reactant-side complex (gas-phase ligand exchange, TiHBr$_3$ + BH$_3$ → TiH$_2$Br$_2$ + BH$_2$Br), singlet / ωB97M-V//ωB97X-D3(BJ) (remark: not checked against measurements) / enthalpy minus the summed enthalpies of the isolated reactants, all at 298 K: -176.1 kJ/mol
4H-SiC, complex formed by Cl on the C site and B on the C site, in its lowest form at each charge / r2SCAN (remark: not checked against measurements) / lowest eigenvalue of the elastic dipole tensor in charge state 0 (positive for lattice expansion): 20.4 eV / P$_2$ (q = 0), elastic dipole tensor eigenvalue with P$_1$ ≤ P$_2$ ≤ P$_3$ (positive for expansion): 23.2 eV / highest principal component of the elastic dipole tensor, P$_{max}$ (charge state 0, positive for expansion of the host): 27.6 eV
Cr at the Ir(111)/α-quartz SiO$_2$(0001) coincidence interface with O-terminated SiO$_2$, one solute atom per 0.83 nm², matched at 13:4 surface cells, rotated by 13.9°, SiO2 strained by -0.4% and -0.4% / RPBE (remark: the same calculation in r2SCAN missed its lab check; an idealized interface, with no sites tried inside the SiO2; the partner has distorted; the fracture surfaces are metastable; the bare oxygen-rich face may have a lower form) / solute-induced change in the work of separation per solute atom in the Rice-Wang model, solute on the Ir side after fracture (negative = embrittling): 0.60 eV
amorphous In-Ga-Zn-O (In:Ga:Zn = 1:1:4), H atom (neighbours Zn at 1.73 Å (which has 3 O), In at 1.94 Å (5 O); nearest O at 2.70 and 2.75 Å) at an O vacancy holding one H (charge 0; as H on metal; the missing O was bonded to 1 In and 2 Zn; nearest metals Zn at 1.6 Å, In at 2.1 Å, In at 2.5 Å, Ga at 3.0 Å and Zn at 3.0 Å) / r2SCAN (remark: a learned potential made the glass; this form is never the stable one in HSE06) / spin-up minus spin-down s-electron count in the atomic PAW sphere: 0.029 electrons
(101)-oriented alpha-cristobalite SiO$_2$ with a silanol number of 4.9 OH/nm2 (all single silanols), reaction O-H* + TiCp(NMe2)3 → O-Ti(C5H5)(NMe2)2* + HNMe2 (first ligand exchange), 1.63 nm² cell / HSE06-D3(BJ)//r²SCAN+rVV10 (remark: r2SCAN+rVV10 missed its lab check on barriers; a barrierless path may exist; a higher saddle may lie on the way; the saddle covers only a later part of the step) / barrier height relative to the starting point of the path: 0.27 eV / ΔE‡ relative to separated reactants: -1.05 eV
Hf at the Rh Σ3 (112)[1$\bar{1}$0] symmetric tilt GB (fcc), one solute atom per 0.71 nm² / r2SCAN (remark: only its sign was checked against measurements) / Rice-Wang ΔW$_{sep}$ per solute, most favorable free-surface site on either side of the fracture (< 0 embrittling): -0.10 eV / areal change in separation energy caused by the solute, for the most favorable site on either fracture surface: -0.02 J/m2
amorphous In-Ga-Zn oxide (In:Ga:Zn = 1:3:2), In atom (with a share of the trapped electrons; neighbours O at 2.08, 2.16, 2.24 and 2.33 Å; nearest metal In at 2.91 Å; 1.9 Å from the defect) at an O vacancy with one H 2.5 Å away (charge -1; as H on metal; the missing O was bonded to 2 In, 1 Ga and 1 Zn; the metals nearest to the vacant site are In at 1.8 Å, In at 1.9 Å, Ga at 2.3 Å, Zn at 2.5 Å and Zn at 3.7 Å) / r2SCAN (remark: a learned potential made the glass; metals trap two of the electrons, and in HSE06 such forms are almost never as stable as charge +1) / n$_s$(defect) − n$_s$(no defect) within the same atom's sphere: 0.07
one additional Br atom incorporated in an amorphous Ta$_{36}$Si$_{14}$N$_{50}$ matrix, mean over cells, without zero-point energy / RPBE on rescaled r²SCAN geometries (remark: not checked against measurements; one hop may have a higher saddle; an unconverged hop may be higher; leaves out a cell with no converged saddle; for H in metallic glasses such barriers are mostly above the measured ones; a learned potential made the glass) / permeation activation energy (per atom, referenced to gas-phase Br$_2$): 4.34 eV
zircon-type HfSiO$_4$, Sc on the Hf site, charge +1, spin 1, about C1 symmetry, nucleus: Si with 4 O at 1.60 to 1.67 Å, 3.28 Å from the atom with the most spin / r²SCAN on HSE06 geometries (remark: a lower, rearranged state exists) / local spin population from Voronoi analysis: -0.012 electrons
the reaction Ru(PhEt)(chd)(g) + 16 H2O(g) → Ru(s) + C6H6(g) + 8 CO2(g) + 22 H2(g), PhEt: ethylbenzene, chd: 1,3-cyclohexadiene / CCSD(T) with measured sublimation enthalpies / 298 K reaction enthalpy: 6.89 eV
SiH3(NMe2) adsorbed on GaAs(100)-(2×2), ending in As dimers with one H each, coverage 0.78 per nm², intact / RPBE-D3//r²SCAN+rVV10 (remark: not checked against measurements) / E$_{ad}$ (negative values indicate attraction to the surface): -0.46 eV
RhAl (CsCl prototype), Σ3 (111)[1$\bar{1}$0] symmetric tilt grain boundary, Mg on Rh site, one solute atom per 0.61 nm² / RPBE (remark: not checked against measurements; the fracture surfaces are metastable) / Δ(2γ_int) per solute atom in the Rice-Wang model, solute in the as-cleaved position (negative = embrittling): -0.95 eV
cubic MgAl$_2$O$_4$ (space group No. 227), spinel structure, in shear on (111) along [1-10], other stresses relaxed / r2SCAN (remark: past the first instability in r2SCAN) / shear-induced dilatation at 28% shear strain: -2.6 % / shear-induced dilatation at 31.5% shear strain: -2.7 % / shear-induced dilatation at 35% shear strain: -2.5 % / shear-induced dilatation at 38.5% shear strain: -1.8 % / shear-induced dilatation at 42% shear strain: -0.8 % / shear-induced dilatation at 43.8% shear strain: -0.3 %
zinc-blende InP, complex formed by a P vacancy defect and S on the P site, charge +1, spin 1/2, about C1 symmetry / PBEsol on HSE06 geometries (remark: this charge is never the stable one) / sum of In atomic spin populations: 0.63 electrons / sum of P atomic spin populations: 0.35 electrons / sum of S atomic spin populations: 0.02 electrons
amorphous In-Ga-Zn oxide (In:Ga:Zn = 3:1:2), O atom (bonded to 2 In and 1 Zn; 2.32 Å from the defect) at interstitial H (charge +1; as a hydroxyl; nearest metals In at 2.4 Å, In at 2.4 Å, Ga at 2.4 Å, Zn at 2.6 Å and Zn at 3.2 Å) / HSE06 on r²SCAN geometries (remark: such values missed their lab check; a learned potential made the glass) / C_Q (e²qQ/h) of ¹⁷O: 5.29 MHz
clean Mo(110) surface after addition of 3.6 S/nm², recoil ejection of S from the surface, kick along the outward normal to the S atom, which has 4 S-Mo bonds to the surface and is outermost, 0.84 nm² cell at 0 K, one trajectory after a recoil of 7.057 eV / r²SCAN molecular dynamics / change in potential energy ΔU at t = 8.44 fs: 1.28 eV / change in potential energy ΔU at t = 18.48 fs: 3.40 eV / change in potential energy ΔU at t = 31.91 fs: 5.16 eV / change in potential energy ΔU at t = 47.54 fs: 5.86 eV / change in potential energy ΔU at t = 71.92 fs: 6.38 eV / change in potential energy ΔU at t = 101.64 fs: 6.61 eV
one Cr atom on free-standing pristine monolayer 1H-WSe2, at 6% biaxial tension / RPBE on r²SCAN+rVV10 geometries (remark: not checked against measurements; the top is a crossing of two electronic states) / through-sheet diffusion barrier from the deepest site: 1.38 eV
sapphire (Al$_2$O$_3$), complex formed by Mg on the Al site and Cl on the O site, charge +1, spin 1/2, about C1 symmetry, nucleus: Cl with 3 Al at 2.13 to 2.26 Å and 1 Mg at 2.32 Å, part of the defect, 2.75 Å from the atom with the most spin / HSE06 (remark: this charge is never the stable one) / eQV_zz/h for ³⁵Cl: 14.7 MHz / asymmetry parameter of the electric-field-gradient (EFG) tensor: 0.87 / local spin population from Voronoi analysis: 0.006 electrons / integrated p spin density inside the atomic PAW sphere: 0.006 electrons
NiSi2 (space group Fm-3m), Cd migration by the vacancy mechanism, on Si's site, paired with a vacancy of Si / RPBE on r²SCAN geometries (remark: the same calculation in r2SCAN missed its lab check; an upper bound) / diffusion activation energy at constant vacancy concentration: 1.23 eV
a-InZnO (In:Zn = 1:5), O atom (bonded to 1 In and 2 Zn; 3.70 Å from the defect) at interstitial H (charge +1; as a hydroxyl; nearest metals Zn at 2.3 Å, Zn at 2.4 Å, Zn at 2.5 Å, Zn at 2.5 Å and Zn at 2.8 Å) / r2SCAN (remark: not checked against measurements; a learned potential made the glass; without the cell's charged background, about 0.2 eV higher per unit of positive charge; with the core hole its sign may differ) / initial-state O 1s core-level binding energy shift relative to the O average in the defect-free film: -0.48 eV / defect-induced initial-state shift in the O 1s binding energy of the same atom: -0.11 eV
amorphous In-Ga-Zn-O (In:Ga:Zn = 1:3:6), Zn atom (neighbours O at 1.91, 1.96 and 2.02 Å; H at 1.67 Å; nearest metal Zn at 2.88 Å; 1.67 Å from the defect) at an O vacancy with one H 2.4 Å away (charge -1; as H on metal; the missing O was bonded to 2 In, 1 Ga and 1 Zn; the metals nearest to the vacant site are In at 1.7 Å, Ga at 1.9 Å, Zn at 2.3 Å, In at 2.6 Å and Zn at 3.4 Å) / LAK on r²SCAN geometries (remark: such values missed their lab check; a learned potential made the glass; it may ionize in a larger cell; metals trap two of the electrons, and in HSE06 such forms are almost never as stable as charge +1) / C_Q(⁶⁷Zn): -18.1 MHz / EFG tensor asymmetry: 0.39
cubic W (space group No. 229), randomly distributed Mo_W substitutional defects, 6.0 per 100 lattice sites / PBEsol / minimum Mo–Mo nearest-neighbor distance: 2.72 Å / shortest Mo–W distance: 2.71 Å / minimum W–W nearest-neighbor distance: 2.71 Å
silicon-rich hydrogenated amorphous silicon nitride (SiN:H) with 13% H (modelled as Si52N56H16), one NH3 molecule / transition-state theory on PBE0-D3(BJ) on r²SCAN+rVV10 geometries (remark: not checked against measurements; the glass is a bond-switching model; for the intact gas, which may also react with the glass; uncertain by an order of magnitude or more; a real film may be far more permeable; in some cells the gas only turns or shifts at the saddle, or a lower path may be missing, or the gas reacts beyond the saddle, or one of the path's saddles is unconfirmed, so the barrier may be too low) / median log10 gas permeability over 5 cells (mol·m⁻¹·s⁻¹·Pa⁻¹, dilute limit, 200 °C): -48.3 / median log10 gas permeability over 5 cells (mol·m⁻¹·s⁻¹·Pa⁻¹, dilute limit, 400 °C): -38.8
Ta substituting for Sc at the Σ5 (310)[001] symmetric tilt grain boundary in L12 Al3Sc, one solute atom per 1.06 nm² / RPBE (remark: not checked against measurements) / Rice-Wang ΔW$_{sep}$ per solute, most favorable free-surface site on either side of the fracture (< 0 embrittling): 0.14 eV